DFT results

EtOH adsorbed on Si0.5Ge0.5(100)-(2×1), with one H on each dimer atom, molecular adsorption, coverage 0.82 nm⁻² by r²SCAN+rVV10 (remark: one random arrangement of the alloy) -> minimum non-bonding separation of adsorbate O from surface Ge 3.22 angstrom